At the harmonic transition-state theory on r2SCAN+rVV10//rev-vdW-DF2 level, the decomposition of *HCOOH to *HCO and *OH on CH2CHCH2-modified Ru(0001) (CH2CHCH2 coverage 2.9 nm⁻²) (slab cell with a surface area of 1.02 nm²) (remark: the same calculation in rev-vdW-DF2 missed its lab check on clean surfaces' barriers; any barrier to entering the layer is left out) shows a log₁₀ of the reaction probability per gas-surface collision at 300 °C, without blocking by the layer of 0.0.
At the harmonic transition-state theory on r2SCAN+rVV10//rev-vdW-DF2 level, the conversion of adsorbed 1,3-cyclohexadiene into cyclo[CH2CHCHCHCHCH]* and H* on Rh(111) precovered with 9.9 F/nm² (1.01 nm² cell, chd: 1,3-cyclohexadiene) (remark: the same calculation in rev-vdW-DF2 missed its lab check on clean surfaces' barriers; any barrier to entering the layer is left out; the slab's lower magnetic state isn't used; may be too fast, as any rise to the separated fragments isn't counted) shows a log₁₀ of the reaction probability per gas-surface collision at 300 °C, without blocking by the layer of 0.0.